First-principles data

## TaPbF6 (space group R-3, No. 148)
BEEF-vdW results
remark: doubtful: it includes the strain energy of another functional's geometry
heat of formation: -2.86 eV per atom

## CsKMnF2Cl4 (space group I-4m2)
r2SCAN+rVV10 results
heat of formation: -2.19 eV per atom

## Sc3InS6 (space group R3)
LDA results
heat of formation: -1.76 eV per atom

## Al2AgAu2Mg (space group P-3m1, No. 164)
r2SCAN+SOC results
remark: doubtful: it includes the strain energy of another functional's geometry
heat of formation: -0.40 eV per atom